First-principles data

We ran DD-PBE0 on HSE06 geometries on a Li substitutional on Zn paired with an O vacancy defect in ZnO (spin-1/2 center with charge 0, near-Cs symmetry) (remark: this charge is never the stable one) and found that its spin population summed over all Li atoms is 0.05 electrons, its spin population summed over all O atoms is 0.33 electrons and its spin population summed over all Zn atoms is 0.62 electrons.
We ran HSE06 on a Li substitutional on Mg paired with a Li substitutional on Mg in MgO (charge 0, S = 1, approximately D2h symmetry) (remark: HSE06, which gave the structure, may spread the hole too far) and found that its spin population summed over all Li atoms is 0.00 electrons, its spin population summed over all Mg atoms is -0.03 electrons and its spin population summed over all O atoms is 2.03 electrons.